Simulation summary

DFT-PBEsol run on Sn at the interface of a Σ7 (0001) twist bicrystal of hcp Ru, 0.75 solute atoms per nm² (remark: the same calculation in r2SCAN missed its lab check) finished: strongest-binding-site segregation energy, relative to the most stable site in bulk Ru (negative if bound) = -0.78 eV